DFT results

Compound; Space group; System; Functional; Theoretical band gap [eV]; measured
Hf4RuRh; P4/mmm; -; MS-B86bl; 0.00; -
Re3Se2Te4; P-6m2; -; HISS; 0.00; -
In6MoO12; R-3; -; HSE06; 3.65; -
Ta3N5 (tantalum(V) nitride); Cmcm; +1% (100) biaxial strain; r2SCAN0; 3.23; -
BaCuZn2; Cmcm; uniaxial strain ε = +1.5% along [100]; PBEsol; 0.00; -
PtGe6S2Se5; C2/m; -; AM05; 0.00; -
MgCdPbHgSe4; I-4; -; HSE06; 1.65; -
Y5HfZn6; Immm; -; HSE06; 0.00; -
orthorhombic copper zinc silicon sulfide; -; uniaxial strain ε = +1.5% along [001]; r²SCAN; 1.78; unstrained Cu2ZnSiS4 (orthorhombic wurtz-stannite, Pmn21): optical gap 3.25 eV (optical band edge)
Ti8Fe6IrPt; I4/mmm; -2% (110) biaxial strain; HSE12s; 0.00; -
Zr2TiSi2; P4/mbm; -; WC; 0.00; -
TiBr2I2; Cmmm; -; PBEsol; 0.26; -
Mo3Se4Te2; P-6m2; -; HSE06+D3(BJ); 0.93; -
HfTi3O8; C2/m; -; LDA; 1.89; -
LuAlSi2; P-3m1; -; HSE06; 0.00; -
RaMnSO6; P312; at 6 GPa; HSE06; 3.72; -